DFT results

With PBEsol on r²SCAN+rVV10 geometries, we obtain for a freestanding (100)-oriented HfO₂ thin film 6 cation layers thick, cut from the ferroelectric orthorhombic Pca2_1 phase (polar axis ∥ c, uncapped, 1×2 cell, Hf-site Mg doping in the surface cation plane, 1 Mg and 1 O vacancy per 51 Å²) (remark: the same calculation in r2SCAN+rVV10 missed its lab check; the doped film is only metastable; the doped film is only metastable with the dopants in the middle; includes a rearrangement of a face with the dopants in the middle) a Mg segregation energy relative to the central layer of the film, negative for favorable segregation of -1.254 eV per Mg.